compound	symmetry	functional	contrast of the reflectance between polarisations at 555 nm [points]
Sr3NdO4	Pm-3m, cubic	r2SCAN meta-GGA	0